Simulation summary

Sr₂IrTaO₆ in Fm3̄m, cubic | DFT (r2SCAN) | mean Bader effective charge Q_B of Sr 1.65 e | mean Bader effective charge Q_B of Ir 1.55 e | mean Bader effective charge Q_B of Ta 2.92 e | mean Bader effective charge Q_B of O -1.30 e
SrLa₄Pt₄ in I4/m, tetragonal | DFT (r2SCAN) | n(La 5d) per atom summed over filled states 2.1 | occupied La 5d band center relative to the Fermi level -2.73 eV | n(La 4f) per atom summed over filled states 0.2 | occupied La 4f band center relative to the Fermi level -2.75 eV | n(Pt 5d) per atom summed over filled states 9.0 | occupied Pt 5d band center relative to the Fermi level -3.53 eV
Sc₂Cr₄Al₃C₃ in C2/c, monoclinic | DFT (r2SCAN) | n(C 2p) per atom summed over filled states 3.3 | occupied C 2p band center relative to the Fermi level -4.04 eV
K₂B₂Se₇ in C2/c, monoclinic | r2SCAN+rVV10 shifted to the HSE06 gap | E_onset (direct absorption, α = 1/μm) 3.02 eV | computed absorption edge offset above E_g 0.32 eV | E_onset (direct absorption, α = 10/μm) 3.23 eV | α_direct at λ = 589 nm 0.00 per μm | photovoltaic efficiency limit of a 0.5 μm film from direct optical transitions 4.1 %
Ta₅Co in Cmmm, orthorhombic | DFT (r2SCAN) | ε_2^inter(0.5 eV) 93 | ε_2^inter(0.75 eV) 55 | ε_2^inter(1 eV) 42 | ε_2^inter(1.25 eV) 32 | ε_2^inter(1.5 eV) 28 | ε_2^inter(2 eV) 21
LaHfTaO₆ in P3̄1c, trigonal | DFT (r2SCAN) | m* of holes parallel to the (001) plane 2.8 m_0 | m_h* along c 1.8 m_0
CrI₂ in Cmc2₁, orthorhombic | hybrid DFT (HSE06) | computed VBM–CBM gap 2.48 eV
MgNb₄Se₈ in C2/m, monoclinic | DFT (r2SCAN) | mean Bader effective charge Q_B of Mg 1.68 e | mean Bader effective charge Q_B of Nb 1.49 e | mean Bader effective charge Q_B of Se -0.95 e
Ho₂RuB₆ in Pbam, orthorhombic | DFT (r2SCAN) | n(Ho 5d) per atom summed over filled states 2.0 | occupied Ho 5d band center relative to the Fermi level -4.18 eV | n(Ru 4d) per atom summed over filled states 7.0 | occupied Ru 4d band center relative to the Fermi level -3.42 eV | n(B 2p) per atom summed over filled states 2.5 | occupied B 2p band center relative to the Fermi level -4.44 eV
C₉H₂₃N₃Si in P1̄, triclinic | r2SCAN+rVV10 | energy separation ΔE to the next valence band 0.12 eV
Sc₃Ni₄Sn₂Si₂ in Immm, orthorhombic | DFT (r2SCAN) | R at λ = 450 nm 50 % | R at λ = 550 nm 53 % | R at λ = 633 nm 48 % | R at λ = 650 nm 48 %
C₈H₄BrNO₃ in Pna2₁, orthorhombic | r2SCAN+rVV10 | avg. Bader vol. (C) 8.6 Å^3 | avg. Bader vol. (H) 5.2 Å^3 | avg. Bader vol. (O) 16.4 Å^3 | avg. Bader vol. (N) 13.5 Å^3 | avg. Bader vol. (Br) 35.4 Å^3
YbZnPb in P6₃mc, hexagonal | DFT (r2SCAN) | ε_1 at 633 nm 25 | dielectric loss factor ε″ at 633 nm wavelength 23
HfTi2Si2 in P4/mbm | DFT (r2SCAN) | DOS at E_F with SOC 0.73 per eV per atom | SOC-corrected cohesive energy 5.70 eV per atom
BaSiO3 in P-1 | DFT (r2SCAN) | incompressibility 66 GPa
TlIn₅S₈ in Cm, monoclinic | DFT (r2SCAN) | computed direct gap E_g,dir with spin-orbit coupling included 2.19 eV